HISS+SOC gives Cd4Hg4S5Te3 (No. 6) a calculated energy gap between occupied and unoccupied states of 0.000 eV.
PBEsol gives Hg substituting for Al (site 1 of 2) in In5Al2Sb7 (Cm) (1 in 6) a calculated energy gap between occupied and unoccupied states of 0.000 eV.
MS-PBEl predicts that Al at the In position (Al_In) in InSb-I (substitution level 1/16) has a calculated energy gap between occupied and unoccupied states of 0.000 eV.
mTASK gives Pb at the vanadium position (Pb_V) in zircon-type YVO4 (substitution level 1/6) a calculated energy gap between occupied and unoccupied states of 0.000 eV.
PBEsol gives CdSbP (No. 5) a calculated energy gap between occupied and unoccupied states of 0.131 eV.
DD-RSH-CAM gives Fe at the Zr position (Fe_Zr) in ZrGeO4 (No. 15) (substitution level 1/4) a calculated energy gap between occupied and unoccupied states of 0.601 eV, a total spin moment per cell of 4 μB and a maximum site-projected spin moment of 4.432 μB.
HSE06+D3(BJ) predicts that a neutral Hf vacancy (V_Hf) (site 1 of 3) in Hf3TiS2Se6 (No. 156) (cell size N_atoms = 48) (remark: doubtful: the moment doesn't fit the electron count, so bands are partly filled on this k-mesh) has a calculated energy gap between occupied and unoccupied states of 0.000 eV, a total spin moment per cell of 1.498 μB and a maximum site-projected spin moment of 0.307 μB.
LC-ωPBE gives a neutral Tl interstitial (Tl_i) in KScTl2I6 (No. 146) (cell size N_atoms = 30) a calculated energy gap between occupied and unoccupied states of 5.505 eV, a total spin moment per cell of 1 μB and a maximum site-projected spin moment of 0.840 μB.
HSE06 predicts that a neutral O vacancy (Vac_O) (site 3 of 5) in V2O5 (No. 9) (cell size N_atoms = 28) has a calculated energy gap between occupied and unoccupied states of 1.760 eV, a total spin moment per cell of 2 μB and a maximum site-projected spin moment of 0.973 μB.
r2SCAN0 predicts that Bi at the Te position (Bi_Te) (next to 2 Ba, 1 Ca and 3 Sr) in BaSr2CaTe4 (No. 10) (substitution level 1/16) has a calculated energy gap between occupied and unoccupied states of 1.591 eV, a total spin moment per cell of 1 μB and a maximum site-projected spin moment of 0.529 μB.
HSE06 gives Bi at the S position (Bi_S) (site 1 of 4) in 8H-ZnS (substitution level 1/32) a calculated energy gap between occupied and unoccupied states of 0.000 eV.
HSE06 predicts that S at the N position (S_N) (site 3 of 5) in In3Ga2N5 (No. 160) (x_S = 20%) has a calculated energy gap between occupied and unoccupied states of 0.000 eV.